Calculations on HfNb3WC5 [R3m] with MACE-MPA-0 (machine-learned potential) (remark: without LO-TO splitting) yield a highest optical phonon frequency at Γ of 663 cm^-1.
Calculations on Mg2OS [P4/mmm] (biaxially strained by +1% in the (001) plane, cell otherwise fixed) with DFT-PBEsol yield a calculated E_g (direct) of 3.019 eV.
Calculations on O2Si [C2] (ε_[010] = -2%, uniaxial) with BKS (force field) yield a strain energy E_s of 1.540 meV per atom and a uniaxial stress (tension positive) of -1.355 GPa.
With DFT-PBEsol, we obtain for Fe2PdPt [P4/mmm] (AFM, alternating (100) planes) a DOS within ~0.4 eV of E_F of 1.550 states/eV per atom, a maximum atom-resolved spin moment of 2.709 μ_B and a relative energy vs. the run started from ferromagnetic order of 276.8 meV per Fe atom.